Computed values

As measured, CsCl (Pm-3m) has a zone-centre TO phonon of 101 cm⁻¹ (table mostly at 300 K). With revPBE+D3, we obtain for alpha-CsCl (space group Pm-3m) a transverse optical phonon frequency at the Γ point of 80.5 1/cm.

Measurements on RbBr (Fm-3m) find a zone-centre TO phonon of 88 cm⁻¹ (infrared reflectivity oscillator fit). With LAK, we obtain for B1 rubidium bromide a transverse optical phonon frequency at the Γ point of 98.0 1/cm.